Computed values

HSE06 predicts that the Sc(Ga)–Nᵢ complex in α-gallium(III) nitride (charge +2, spin 1/2, about Cs symmetry, nucleus: Ga with 4 N at 1.91 to 2.01 Å, 4.54 Å from the atom with the most spin, mean of 2 alike) (remark: the isotropic part lacks core polarization) has a gallium-69 contact hyperfine constant of 7.01 MHz and a dipolar hyperfine coupling T(⁶⁹Ga) (A∥ = A_iso + 2T) of 1.15 MHz.
r2SCAN on HSE06 geometries predicts that a Zr(Ga) center in zinc-blende gallium(III) phosphide (charge -1, spin 1, about Td symmetry, nucleus: Ga with 4 P at 2.33 to 2.37 Å, 3.91 Å from the atom with the most spin, mean of 12 alike) (remark: the isotropic part lacks core polarization; in a test radical the isotropic part was over 25% off the all-electron value) has a gallium-69 contact hyperfine constant of 122 MHz and a dipolar hyperfine coupling T(⁶⁹Ga) (A∥ = A_iso + 2T) of 1.92 MHz.
HSE06 gives the Mg(Ga)–N(O) complex in β-gallium(III) oxide (charge +3, spin 1/2, on the O site with 3 Ga at a mean 1.91 Å and the Ga site with 6 O at a mean 2.00 Å, about C1 symmetry, nucleus: Ga with 4 O at 1.79 to 2.03 Å, 2.76 Å from the atom with the most spin) (remark: the isotropic part lacks core polarization) a gallium-69 contact hyperfine constant of 42.6 MHz and a dipolar hyperfine coupling T(⁶⁹Ga) (A∥ = A_iso + 2T) of 5.56 MHz.
r2SCAN on HSE06 geometries predicts that the Ga(As)–S(As) complex in zinc-blende gallium(III) arsenide (F-43m) (charge +1, spin 1, about Cs symmetry, nucleus: Ga with 3 As at 2.44 to 2.47 Å and 1 Ga at 2.52 Å, 2.52 Å from the atom with the most spin) (remark: the ground state is unsure; the isotropic part lacks core polarization; in a test radical the isotropic part was over 25% off the all-electron value) has a gallium-69 contact hyperfine constant of 108 MHz and a dipolar hyperfine coupling T(⁶⁹Ga) (A∥ = A_iso + 2T) of 23.3 MHz.